Relaxed structures from a DFT study of interstitial H in amorphous In-Si-Zn oxide (In:Si:Zn = 3:1:2)

They can include metastable forms and reference structures, such as a clean host or a free molecule. Learned potentials proposed many of the starting structures, and made any amorphous part.

A periodic cell (HIn30O85Si10Zn20, charge +1), relaxed in r2SCAN:
146
Lattice="12.1885 0 0 0 12.1885 0 0 0 12.1885" pbc="T T T"
O 0.109 1.468 0.102
O 6.43 5.807 0.091
In 3.241 9.202 0.233
Si 3.384 0.347 0.273
O 5.503 3.214 0.42
O 3.804 6.875 0.459
H 9.291 1.573 0.679
O 7.193 11.119 1.125
O 2.476 3.788 1.188
In 1.994 5.991 1.195
O 10.401 6.82 1.184
O 1.505 8.188 1.219
Zn 9.251 11.086 1.226
O 11.47 3.537 1.275
In 11.607 8.756 1.448
Zn 1.144 2.376 1.492
O 11.84 11.023 1.467
O 6.882 7.979 1.559
O 3.4 0.9 1.826
In 5.32 6.566 1.881
In 9.863 4.678 1.98
Zn 6.726 0.531 2.144
O 8.93 0.676 2.16
In 4.246 2.946 2.194
Zn 8.686 7.635 2.223
O 3.971 9.804 2.21
O 9.625 9.387 2.276
In 6.065 9.783 2.31
O 0.803 0.99 2.8
Si 0.328 11.62 2.828
O 5.97 2.042 2.949
O 8.591 3.177 2.863
O 5.201 4.832 3.005
O 8.465 5.871 3.013
O 1.644 5.994 3.24
In 2.204 8.597 3.178
O 1.639 10.705 3.159
O 3.902 7.227 3.316
Si 9.129 1.704 3.389
In 3.569 11.583 3.412
O 11.981 8.224 3.555
O 5.731 11.532 3.587
O 10.66 2.068 3.789
In 6.826 3.796 3.793
O 10.974 4.806 3.943
O 3.248 3.233 4.045
O 11.447 11.377 4.054
Zn 1.754 1.932 4.211
O 6.321 8.792 4.228
In 10.387 9.515 4.272
In 3.379 5.307 4.55
O 8.324 1.275 4.736
Si 11.121 3.323 4.702
In 0.276 6.429 4.752
O 8.799 8.049 4.851
Zn 4.648 8.134 4.891
O 2.957 0.641 4.952
In 9.207 5.969 4.958
O 3.077 9.365 5.004
O 0.457 3.039 5.11
Si 7.498 8.933 5.339
O 8.087 10.452 5.345
In 6.682 12.177 5.368
O 6.056 3.038 5.646
O 7.527 5.011 5.604
Zn 4.297 2.118 5.651
O 4.417 6.583 5.941
O 10.105 3.478 5.961
O 1.713 5.473 6.003
Zn 11.957 11.505 5.956
O 0.971 8.14 6.149
O 10.836 6.405 6.214
O 10.749 9.838 6.277
Si 2.135 9.276 6.353
O 4.957 0.355 6.572
O 1.438 10.738 6.639
Si 6.848 3.99 6.729
O 3.519 3.496 6.792
O 6.844 8.498 6.782
Zn 2.916 0.032 6.867
O 10.763 0.479 6.923
In 9.073 1.761 6.875
In 1.488 3.468 6.925
Zn 9.373 11.095 6.987
O 7.665 0.178 7.232
Zn 10.602 4.772 7.407
Zn 2.241 6.713 7.504
In 11.315 8.137 7.471
O 1.495 1.412 7.558
O 3.075 8.765 7.575
O 7.829 3.156 7.654
In 5.413 6.866 7.712
O 5.952 4.841 7.777
O 12.008 3.674 8.121
Zn 5.877 0.267 8.31
Zn 11.727 1.497 8.439
O 9.436 8.24 8.528
O 0.588 6.647 8.628
In 4.2 3.974 8.679
O 3.686 6.164 8.741
In 7.433 9.429 8.653
Zn 0.971 10.886 8.809
O 2.857 11.504 8.825
O 9.477 5.143 8.872
O 9.139 10.805 8.878
O 12.029 9.371 9.03
O 9.758 1.889 9.059
Zn 3.769 9.806 9.135
O 5.647 10.536 9.107
O 4.649 1.854 9.174
Zn 8.525 6.684 9.186
O 6.666 7.417 9.332
In 2.344 1.263 9.535
O 2.207 3.487 9.591
O 0.322 0.223 9.848
In 0.387 4.818 9.838
In 9.136 0.28 10.135
In 9.098 3.606 10.148
O 7.095 0.477 10.345
In 10.018 9.428 10.317
In 0.701 7.888 10.377
O 2.732 8.55 10.462
O 7.033 3.634 10.649
O 11.285 3.405 10.74
O 4.575 4.632 10.737
Zn 3.496 6.578 10.651
O 7.844 9.557 10.799
O 11.389 6.314 10.913
In 5.68 1.839 10.952
O 8.95 7.292 11.157
O 1.758 5.706 11.296
In 6.299 10.903 11.269
Zn 2.814 3.742 11.446
O 2.936 1.625 11.538
In 6.858 7.805 11.526
Si 5.966 4.435 11.596
O 11.611 9.024 11.606
O 10.034 11.31 11.591
Zn 12.04 11.778 11.746
Si 10.066 6.316 11.818
O 5.268 9.194 11.858
O 9.633 1.997 12.037
O 9.367 4.856 12.05
O 4.979 0.17 12.086
Si 11.199 2.626 12.135
O 2.519 11.216 12.176

A periodic cell (HIn30O85Si10Zn20, charge +1), relaxed in HSE06:
146
Lattice="12.1885 0 0 0 12.1885 0 0 0 12.1885" pbc="T T T"
O 0.087 1.487 0.101
O 6.419 5.812 0.08
In 3.255 9.183 0.231
Si 3.41 0.341 0.262
O 5.494 3.216 0.401
O 3.797 6.869 0.47
H 9.284 1.604 0.691
O 7.181 11.095 1.141
O 2.492 3.775 1.199
In 2.001 5.981 1.203
O 10.419 6.841 1.18
O 1.513 8.187 1.226
Zn 9.233 11.095 1.222
O 11.471 3.553 1.285
In 11.623 8.764 1.437
Zn 1.15 2.366 1.474
O 11.871 11.02 1.453
O 6.865 7.983 1.56
O 3.423 0.898 1.811
In 5.315 6.568 1.874
In 9.877 4.692 1.994
Zn 6.732 0.529 2.155
O 8.909 0.702 2.159
In 4.252 2.957 2.19
Zn 8.694 7.653 2.193
O 3.995 9.798 2.211
O 9.646 9.399 2.274
In 6.075 9.781 2.349
O 0.821 0.982 2.794
Si 0.353 11.613 2.815
O 5.969 2.057 2.929
O 8.595 3.202 2.889
O 5.223 4.837 2.984
O 8.514 5.904 3.014
O 1.667 10.705 3.142
O 1.645 5.994 3.237
In 2.228 8.601 3.164
O 3.906 7.219 3.317
Si 9.12 1.72 3.395
In 3.581 11.601 3.382
O 11.985 8.213 3.546
O 5.732 11.54 3.598
O 10.654 2.069 3.792
In 6.815 3.789 3.79
O 3.262 3.255 4.042
O 10.982 4.801 3.96
O 11.474 11.354 4.036
Zn 1.768 1.941 4.205
O 6.318 8.798 4.252
In 10.417 9.493 4.258
In 3.37 5.32 4.545
O 8.317 1.274 4.734
Si 11.124 3.318 4.709
In 0.278 6.426 4.751
O 2.97 0.641 4.931
Zn 4.641 8.124 4.901
O 8.797 8.072 4.864
In 9.202 5.993 4.958
O 3.043 9.321 5.01
O 0.459 3.027 5.114
Si 7.493 8.937 5.362
O 8.047 10.461 5.39
In 6.677 12.182 5.383
O 6.057 3.047 5.634
O 7.538 5.007 5.589
Zn 4.297 2.127 5.65
O 4.433 6.564 5.94
Zn 11.932 11.505 5.945
O 10.126 3.461 5.976
O 1.714 5.475 5.996
O 10.827 6.411 6.208
O 0.934 8.138 6.161
O 10.729 9.837 6.257
Si 2.103 9.264 6.354
O 4.955 0.359 6.562
O 1.423 10.733 6.627
Si 6.855 3.99 6.712
Zn 2.902 0.033 6.849
O 3.5 3.474 6.813
O 6.845 8.48 6.796
O 10.745 0.473 6.935
In 9.072 1.764 6.876
In 1.48 3.465 6.925
Zn 9.352 11.094 6.982
O 7.658 0.209 7.237
Zn 10.603 4.772 7.415
Zn 2.234 6.71 7.515
In 11.296 8.15 7.462
O 1.49 1.414 7.563
O 7.839 3.163 7.629
O 3.039 8.763 7.578
In 5.42 6.831 7.713
O 5.95 4.819 7.764
O 12.026 3.694 8.133
Zn 5.859 0.263 8.305
Zn 11.722 1.503 8.445
O 9.446 8.239 8.541
In 4.198 3.96 8.679
O 3.693 6.154 8.735
O 0.593 6.644 8.65
In 7.409 9.409 8.667
Zn 0.96 10.902 8.793
O 2.85 11.509 8.814
O 9.468 5.13 8.88
O 9.102 10.787 8.871
O 12.014 9.38 9.016
O 9.749 1.891 9.077
Zn 3.756 9.809 9.129
O 5.646 10.533 9.108
O 4.667 1.854 9.189
Zn 8.541 6.684 9.203
O 6.666 7.405 9.327
In 2.345 1.261 9.531
O 2.218 3.472 9.592
O 0.325 0.231 9.846
In 0.403 4.82 9.854
In 9.115 0.269 10.102
In 9.116 3.613 10.17
In 9.998 9.431 10.314
O 7.102 0.459 10.377
In 0.675 7.915 10.356
O 2.7 8.532 10.476
Zn 3.467 6.566 10.647
O 7.053 3.633 10.665
O 4.59 4.628 10.718
O 11.283 3.425 10.752
O 7.834 9.543 10.801
In 5.71 1.844 10.947
O 11.403 6.321 10.92
O 8.95 7.286 11.168
O 1.771 5.646 11.325
In 6.294 10.891 11.278
Zn 2.833 3.731 11.449
O 2.923 1.6 11.532
In 6.852 7.798 11.521
Si 5.968 4.436 11.588
O 11.581 9.016 11.596
O 10.011 11.324 11.574
Zn 11.999 11.811 11.736
Si 10.082 6.326 11.825
O 5.257 9.173 11.803
O 5.003 0.187 12.076
O 9.629 2.026 12.056
Si 11.188 2.652 12.148
O 9.387 4.87 12.07
O 2.582 11.192 12.175

A periodic cell (HIn30O85Si10Zn20, net moment 1 μB), relaxed in r2SCAN:
146
Lattice="12.1885 0 0 0 12.1885 0 0 0 12.1885" pbc="T T T"
O 12.159 1.383 0.139
O 6.409 5.821 0.124
O 2.427 11.196 0.058
Si 3.325 0.325 0.269
In 3.237 9.206 0.257
O 5.288 3.281 0.371
O 3.789 6.911 0.481
H 7.018 1.519 0.723
O 7.173 11.134 1.06
O 2.398 3.811 1.178
In 1.982 6.022 1.208
O 10.381 6.789 1.227
O 11.348 3.425 1.264
O 1.501 8.215 1.271
Zn 9.261 11.134 1.273
Zn 1.006 2.411 1.445
In 11.586 8.747 1.501
O 11.874 10.983 1.526
O 6.897 7.971 1.584
O 3.493 0.867 1.819
In 5.295 6.606 1.897
In 9.813 4.591 1.99
Zn 6.758 0.594 2.087
In 4.195 2.961 2.209
O 3.994 9.818 2.234
Zn 8.677 7.585 2.291
O 9.612 9.364 2.288
In 6.092 9.803 2.277
O 8.851 0.421 2.509
O 0.835 1.001 2.791
O 5.959 2.09 2.94
O 8.572 3.075 2.852
Si 0.357 11.629 2.858
O 5.173 4.857 2.99
O 8.402 5.765 3.05
O 1.607 5.938 3.242
In 2.194 8.649 3.213
O 1.685 10.749 3.219
O 3.848 7.234 3.336
In 3.627 11.606 3.423
Si 9.097 1.647 3.497
O 5.804 11.587 3.535
O 11.978 8.257 3.613
In 6.858 3.878 3.755
O 10.632 2.024 3.879
O 3.214 3.242 4.044
O 10.94 4.764 3.976
O 11.489 11.388 4.094
Zn 1.761 1.919 4.223
O 6.31 8.801 4.205
In 10.316 9.592 4.29
In 3.388 5.31 4.552
Si 11.105 3.292 4.764
In 0.281 6.443 4.762
O 8.794 7.978 4.778
O 8.259 1.397 4.876
Zn 4.656 8.135 4.89
O 3.012 0.653 4.986
In 9.244 5.922 4.989
O 3.116 9.389 5.025
O 0.455 3.018 5.132
O 8.191 10.405 5.138
Si 7.532 8.921 5.273
In 6.765 12.111 5.356
O 5.915 3.222 5.539
Zn 4.32 2.119 5.672
O 7.609 4.959 5.684
O 4.507 6.562 5.911
O 10.118 3.462 6.043
O 1.73 5.479 5.999
Zn 12.015 11.497 5.976
O 10.861 6.398 6.25
O 1.032 8.14 6.189
O 10.769 9.819 6.307
Si 2.189 9.287 6.38
O 5.064 0.391 6.604
Si 6.788 3.96 6.72
O 6.916 8.561 6.748
O 1.485 10.743 6.669
O 3.515 3.483 6.827
Zn 2.973 0.052 6.911
O 10.828 0.48 6.927
In 9.074 1.726 6.936
In 1.489 3.476 6.93
Zn 9.524 11.092 7.133
O 7.767 12.146 7.207
Zn 10.604 4.773 7.486
Zn 2.211 6.715 7.512
In 11.352 8.132 7.513
O 1.527 1.427 7.589
O 7.558 2.892 7.604
O 3.153 8.779 7.579
In 5.423 6.878 7.716
O 5.969 4.851 7.804
O 12.044 3.706 8.149
Zn 6.019 0.241 8.321
Zn 11.739 1.495 8.473
O 0.569 6.651 8.639
O 9.462 8.242 8.571
In 7.503 9.452 8.642
In 4.204 3.996 8.703
O 3.668 6.19 8.706
O 9.293 5.029 8.824
Zn 1.009 10.885 8.847
O 2.896 11.519 8.845
O 9.769 1.892 8.999
O 9.226 10.855 9.009
O 12.074 9.365 9.071
Zn 3.803 9.813 9.15
O 5.681 10.5 9.091
Zn 8.551 6.672 9.212
O 4.596 1.924 9.291
O 6.68 7.438 9.316
In 2.375 1.287 9.559
O 2.224 3.535 9.669
O 0.347 0.216 9.865
In 0.423 4.82 9.89
O 7.095 0.453 10.21
In 9.11 3.562 10.248
In 9.201 0.368 10.298
In 0.716 7.856 10.425
In 10.032 9.437 10.386
O 2.759 8.589 10.468
Zn 3.492 6.617 10.636
O 6.976 3.652 10.7
O 4.541 4.778 10.72
O 11.364 3.415 10.764
O 7.842 9.545 10.801
O 11.307 6.296 10.884
In 5.769 1.824 10.996
O 8.925 7.284 11.191
In 6.295 10.896 11.224
O 1.694 5.913 11.293
Zn 2.892 3.67 11.494
In 6.853 7.807 11.531
O 2.76 1.605 11.619
Si 5.894 4.483 11.596
O 11.626 8.981 11.652
O 10.067 11.263 11.675
O 9.528 2.006 11.788
Zn 12.093 11.713 11.785
O 4.853 0.115 11.893
Si 10.037 6.304 11.855
O 5.279 9.2 11.908
Si 11.06 2.532 12.084
O 9.324 4.856 12.084

A periodic cell (HIn30O85Si10Zn20, net moment 1 μB), relaxed in HSE06:
146
Lattice="12.1885 0 0 0 12.1885 0 0 0 12.1885" pbc="T T T"
O 12.171 1.421 0.106
O 6.387 5.817 0.064
O 2.59 11.215 0.055
Si 3.435 0.362 0.286
In 3.251 9.201 0.255
O 5.447 3.229 0.377
O 3.773 6.9 0.467
O 7.21 11.055 1.077
O 2.373 3.802 1.159
In 1.968 6.032 1.21
O 10.351 6.765 1.244
O 11.32 3.413 1.264
O 1.514 8.223 1.272
Zn 9.285 11.092 1.261
Zn 0.952 2.424 1.472
In 11.603 8.744 1.501
O 11.908 10.993 1.498
O 6.885 7.932 1.581
H 6.378 2.592 1.697
O 3.526 0.912 1.841
In 5.27 6.594 1.863
In 9.826 4.609 2.004
Zn 6.871 0.405 2.211
In 4.122 3.016 2.171
Zn 8.67 7.587 2.286
O 9.645 9.358 2.287
O 4.001 9.81 2.256
In 6.077 9.759 2.27
O 8.88 0.481 2.437
O 6.136 2.176 2.547
O 0.847 0.997 2.797
Si 0.371 11.626 2.844
O 8.572 3.107 2.887
O 5.206 4.814 2.902
O 8.387 5.75 3.087
O 1.598 5.905 3.243
In 2.208 8.648 3.211
O 1.697 10.751 3.21
O 3.849 7.201 3.332
In 3.619 11.607 3.417
Si 9.099 1.664 3.49
O 11.994 8.251 3.603
O 5.78 11.607 3.584
In 6.926 4.063 3.764
O 10.632 2.024 3.875
O 3.247 3.245 4.03
O 10.925 4.759 3.983
O 11.498 11.37 4.068
Zn 1.779 1.92 4.235
O 6.31 8.812 4.207
In 10.345 9.566 4.285
In 3.355 5.312 4.57
O 8.254 1.344 4.842
Si 11.104 3.291 4.763
In 0.295 6.453 4.771
O 8.794 7.98 4.752
Zn 4.657 8.117 4.884
O 3.031 0.653 4.984
In 9.262 5.947 5.011
O 3.1 9.356 5.036
O 0.455 3.022 5.125
O 8.196 10.402 5.117
Si 7.539 8.924 5.263
O 5.953 3.215 5.437
In 6.779 12.06 5.395
Zn 4.343 2.111 5.707
O 7.62 4.98 5.708
O 4.544 6.534 5.898
O 10.118 3.436 6.04
O 1.73 5.483 6.02
Zn 12.005 11.483 5.956
O 1.003 8.138 6.2
O 10.869 6.396 6.256
O 10.766 9.803 6.298
Si 2.168 9.271 6.383
O 5.083 0.383 6.596
Si 6.78 3.929 6.679
O 6.942 8.569 6.739
O 1.478 10.732 6.662
O 3.499 3.479 6.803
Zn 2.957 0.042 6.906
O 10.826 0.467 6.924
In 9.08 1.704 6.919
In 1.477 3.469 6.932
Zn 9.542 11.073 7.149
O 7.79 12.132 7.213
O 7.538 2.845 7.538
Zn 10.593 4.76 7.478
Zn 2.209 6.722 7.545
In 11.352 8.132 7.525
O 1.525 1.427 7.585
O 3.117 8.755 7.587
In 5.442 6.82 7.709
O 5.937 4.786 7.764
O 12.04 3.706 8.145
Zn 6.034 0.177 8.306
Zn 11.737 1.494 8.46
O 9.473 8.235 8.581
In 7.496 9.418 8.648
In 4.167 3.984 8.684
O 3.692 6.163 8.72
O 0.566 6.652 8.665
O 9.281 5.009 8.816
Zn 1.006 10.875 8.845
O 2.893 11.51 8.837
O 9.756 1.883 8.988
O 9.209 10.837 9.016
O 12.066 9.359 9.085
Zn 3.793 9.799 9.147
O 5.686 10.485 9.111
O 4.556 1.912 9.215
Zn 8.568 6.662 9.222
O 6.68 7.416 9.297
In 2.361 1.269 9.554
O 2.19 3.515 9.636
O 0.361 0.22 9.86
In 0.403 4.823 9.882
O 7.095 0.453 10.229
In 9.12 3.557 10.239
In 9.186 0.363 10.272
In 0.701 7.853 10.437
In 10.025 9.429 10.381
O 2.739 8.578 10.482
O 6.98 3.651 10.627
Zn 3.472 6.6 10.639
O 4.516 4.673 10.743
O 11.339 3.431 10.76
O 7.837 9.525 10.794
In 5.734 1.849 10.871
O 11.299 6.277 10.907
O 8.91 7.258 11.197
In 6.313 10.895 11.241
O 1.687 5.871 11.298
Zn 2.824 3.682 11.463
In 6.849 7.801 11.521
O 2.873 1.606 11.585
Si 5.917 4.459 11.561
O 10.06 11.269 11.649
O 11.585 8.934 11.659
O 9.521 1.999 11.773
Zn 12.039 11.76 11.766
Si 10.023 6.287 11.866
O 5.29 9.206 11.921
O 5.005 0.208 12.003
Si 11.04 2.544 12.073
O 9.312 4.838 12.1

A periodic cell (HIn30O85Si10Zn20, charge -1), relaxed in r2SCAN:
146
Lattice="12.1885 0 0 0 12.1885 0 0 0 12.1885" pbc="T T T"
O 2.345 11.133 0.112
O 12.078 1.341 0.186
O 4.939 3.482 0.197
O 6.469 5.813 0.217
In 3.243 9.175 0.249
Si 3.275 0.251 0.286
H 6.932 1.588 0.401
O 3.789 6.904 0.507
O 7.146 11.13 1.045
O 2.333 3.792 1.238
In 1.987 6.009 1.192
O 10.374 6.801 1.214
O 11.311 3.415 1.268
O 1.49 8.206 1.278
Zn 9.214 11.118 1.256
Zn 0.967 2.378 1.44
In 11.584 8.741 1.508
O 11.871 10.959 1.549
O 6.877 8.03 1.567
O 3.518 0.816 1.821
Zn 6.847 0.767 1.868
In 5.31 6.627 1.913
In 9.796 4.609 1.986
In 4.176 2.956 2.219
O 4.015 9.809 2.206
Zn 8.656 7.606 2.263
O 9.604 9.369 2.289
In 6.119 9.865 2.34
O 8.849 0.474 2.446
O 0.846 0.978 2.8
O 5.934 2.113 2.9
O 8.559 3.105 2.862
Si 0.362 11.608 2.872
O 5.156 4.869 3.004
O 8.425 5.812 3.048
O 1.621 5.971 3.229
In 2.225 8.64 3.201
O 1.69 10.733 3.241
O 3.867 7.247 3.35
Si 9.088 1.666 3.477
In 3.63 11.591 3.454
O 11.962 8.25 3.632
O 5.744 11.546 3.636
In 6.811 3.836 3.772
O 10.624 2.029 3.868
O 10.952 4.756 3.976
O 3.214 3.243 4.075
O 11.497 11.384 4.112
Zn 1.78 1.904 4.218
O 6.352 8.755 4.195
In 10.31 9.595 4.295
In 3.397 5.327 4.528
In 0.267 6.431 4.732
Si 11.112 3.284 4.763
O 8.829 7.979 4.828
O 8.262 1.408 4.86
Zn 4.686 8.143 4.902
O 3.015 0.65 5.026
In 9.242 5.92 4.991
O 3.145 9.397 5.011
O 0.454 2.977 5.133
O 8.214 10.407 5.095
Si 7.556 8.926 5.276
In 6.763 12.13 5.349
O 5.913 3.194 5.576
Zn 4.313 2.117 5.707
O 7.615 4.923 5.656
O 1.704 5.432 5.949
O 4.54 6.545 5.883
Zn 12.05 11.477 5.993
O 10.148 3.464 6.058
O 10.874 6.394 6.244
O 1.117 8.117 6.24
O 10.797 9.812 6.313
Si 2.264 9.29 6.398
O 5.082 0.409 6.67
Si 6.791 3.962 6.731
O 6.921 8.597 6.74
O 1.525 10.731 6.687
O 10.861 0.479 6.927
In 9.096 1.734 6.932
In 1.498 3.449 6.913
O 3.519 3.454 6.896
Zn 3.005 0.047 6.958
Zn 9.554 11.095 7.132
O 7.814 12.148 7.166
Zn 10.657 4.785 7.507
Zn 2.101 6.665 7.464
In 11.354 8.127 7.52
O 1.546 1.428 7.646
O 7.587 2.911 7.618
O 3.295 8.842 7.554
In 5.342 6.885 7.739
O 5.969 4.871 7.788
O 12.093 3.712 8.176
Zn 6.095 0.194 8.33
Zn 11.757 1.471 8.506
O 3.544 6.191 8.618
O 0.5 6.634 8.635
O 9.468 8.226 8.571
In 7.511 9.43 8.639
In 4.217 4.022 8.755
O 9.312 5.021 8.82
Zn 1.035 10.88 8.881
O 2.913 11.524 8.886
O 9.783 1.881 8.996
O 9.235 10.842 8.999
O 12.083 9.366 9.071
O 5.703 10.474 9.068
Zn 8.534 6.653 9.191
Zn 3.837 9.818 9.182
O 6.679 7.434 9.286
O 4.575 2.014 9.472
In 2.42 1.298 9.603
O 2.278 3.568 9.813
O 0.352 0.201 9.892
In 0.456 4.802 9.938
O 7.081 0.408 10.116
In 9.096 3.558 10.242
In 9.18 0.357 10.292
In 0.698 7.85 10.425
O 2.737 8.584 10.449
In 10.02 9.431 10.392
O 4.801 5.142 10.497
Zn 3.479 6.644 10.596
O 11.376 3.39 10.773
O 6.992 3.67 10.777
O 7.844 9.532 10.802
O 11.306 6.283 10.888
In 5.855 1.794 11.112
O 8.912 7.265 11.173
In 6.279 10.878 11.215
O 1.683 5.979 11.288
Si 5.887 4.585 11.543
In 6.837 7.79 11.52
Zn 2.982 3.523 11.601
O 2.62 1.526 11.699
O 11.612 8.979 11.655
O 10.053 11.258 11.675
O 4.741 0.028 11.793
O 9.499 2.007 11.764
Si 10.031 6.301 11.846
O 5.231 9.148 11.754
Zn 12.102 11.682 11.797
Si 11.026 2.518 12.09
O 9.332 4.849 12.08

A periodic cell (HIn30O85Si10Zn20, charge -1), relaxed in HSE06:
146
Lattice="12.1885 0 0 0 12.1885 0 0 0 12.1885" pbc="T T T"
O 2.416 11.116 0.115
O 12.078 1.374 0.172
O 4.954 3.471 0.2
O 6.451 5.82 0.205
In 3.257 9.163 0.244
Si 3.309 0.249 0.284
H 6.988 1.612 0.341
O 3.784 6.901 0.529
O 7.131 11.124 1.059
O 2.339 3.795 1.237
In 1.989 6.012 1.201
O 10.385 6.804 1.202
O 11.3 3.424 1.271
O 1.5 8.215 1.297
Zn 9.195 11.114 1.26
Zn 0.956 2.386 1.445
In 11.597 8.744 1.512
O 11.914 10.957 1.531
O 6.862 8.035 1.574
O 3.533 0.826 1.815
Zn 6.877 0.806 1.811
In 5.314 6.623 1.915
In 9.801 4.622 1.994
In 4.184 2.971 2.219
Zn 8.664 7.619 2.241
O 4.029 9.802 2.209
O 9.617 9.38 2.282
O 8.855 0.51 2.421
In 6.122 9.871 2.369
O 0.861 0.973 2.803
O 5.937 2.114 2.871
O 8.563 3.126 2.883
Si 0.386 11.601 2.863
O 5.181 4.869 2.995
O 8.463 5.837 3.046
O 1.628 5.996 3.233
In 2.291 8.654 3.178
O 1.716 10.736 3.243
O 3.893 7.237 3.364
In 3.635 11.619 3.439
Si 9.091 1.679 3.475
O 11.912 8.229 3.623
O 5.72 11.524 3.673
In 6.802 3.814 3.772
O 10.625 2.036 3.869
O 10.956 4.757 3.991
O 3.22 3.273 4.062
O 11.511 11.357 4.089
Zn 1.791 1.922 4.218
O 6.355 8.759 4.211
In 10.314 9.577 4.291
In 3.39 5.345 4.529
In 0.269 6.448 4.735
O 8.266 1.398 4.85
Si 11.114 3.288 4.769
O 8.826 7.986 4.837
Zn 4.695 8.139 4.928
O 3.024 0.663 5.02
In 9.238 5.933 4.987
O 3.121 9.357 5.024
O 0.455 2.978 5.14
O 8.214 10.415 5.073
Si 7.563 8.939 5.28
In 6.77 12.13 5.342
O 5.918 3.187 5.568
O 7.623 4.911 5.647
Zn 4.317 2.115 5.734
O 1.71 5.452 5.947
O 4.549 6.539 5.902
Zn 12.024 11.466 5.974
O 10.159 3.446 6.066
O 10.862 6.396 6.241
O 1.063 8.126 6.229
O 10.779 9.803 6.308
Si 2.217 9.282 6.392
O 5.093 0.4 6.665
Si 6.801 3.948 6.719
O 6.941 8.623 6.746
O 1.507 10.734 6.673
Zn 2.99 0.045 6.95
O 10.853 0.47 6.932
In 9.103 1.725 6.927
O 3.498 3.441 6.914
In 1.487 3.462 6.916
Zn 9.551 11.087 7.142
O 7.824 12.15 7.146
Zn 10.645 4.783 7.505
Zn 2.108 6.689 7.475
In 11.347 8.128 7.526
O 7.6 2.9 7.593
O 3.213 8.821 7.568
O 1.537 1.445 7.664
O 5.965 4.83 7.784
In 5.357 6.827 7.754
O 12.105 3.748 8.18
Zn 6.12 0.134 8.309
Zn 11.755 1.459 8.506
O 3.556 6.179 8.623
O 0.51 6.653 8.647
O 9.477 8.226 8.593
In 7.504 9.397 8.656
In 4.196 4.016 8.762
O 9.296 5.006 8.819
Zn 1.029 10.881 8.88
O 2.908 11.528 8.876
O 9.778 1.873 8.999
O 9.206 10.832 9.006
O 12.07 9.369 9.077
O 5.704 10.447 9.073
Zn 8.555 6.65 9.216
Zn 3.821 9.81 9.168
O 6.679 7.416 9.278
O 4.546 2.038 9.498
In 2.416 1.297 9.603
O 2.263 3.575 9.829
O 0.353 0.199 9.896
In 0.458 4.815 9.945
O 7.073 0.39 10.113
In 9.103 3.562 10.247
In 9.163 0.359 10.282
In 0.682 7.856 10.428
In 10.016 9.44 10.39
O 4.783 5.124 10.507
O 2.72 8.574 10.462
Zn 3.454 6.631 10.603
O 11.365 3.418 10.776
O 6.992 3.678 10.774
O 7.839 9.518 10.809
O 11.283 6.284 10.864
In 5.866 1.801 11.086
O 8.891 7.246 11.188
In 6.279 10.867 11.22
O 1.655 5.997 11.312
Si 5.881 4.58 11.542
In 6.832 7.787 11.527
Zn 2.998 3.495 11.604
O 2.631 1.502 11.689
O 9.503 2.015 11.749
O 11.58 8.952 11.66
O 5.231 9.137 11.73
O 10.034 11.269 11.667
O 4.782 0.05 11.804
Si 10.03 6.299 11.846
Zn 12.057 11.721 11.794
Si 11.017 2.543 12.087
O 9.34 4.848 12.093
